Calculated properties

rhombohedral Rb2Co2O5 (space group R-3m) | r2SCAN+U | ΔH_f: -1.16 eV atom⁻¹